Calculated properties

Within r2SCAN + T-matrix and Boltzmann transport, yttrium incorporated on the gallium sublattice (Y_Ga) in ZnInGaO4 in #160 (ordered model, charge q = 0, n_def = 1×10²⁰ cm⁻³) (remark: this method missed its lab check; the real, disordered material conducts heat much less well) is found to have a mean phonon-defect scattering rate from the mass change alone (1.5 THz) of 0.045 ns⁻¹.
Mo on Ga's site in β-Ga2O3 in C2/m (tetrahedral Ga site, charge +1, 2 unpaired electrons, no free-carrier scattering, 1e20 defects/cm³) was studied in r2SCAN + T-matrix and Boltzmann transport (remark: this method missed its lab check on dopants that give free carriers; leaves out scattering by the defect's spin or reorientation; the longest shear waves are probably too slow), where its mean phonon-defect scattering rate from the mass change alone (1 THz) equals 0.012 ns⁻¹.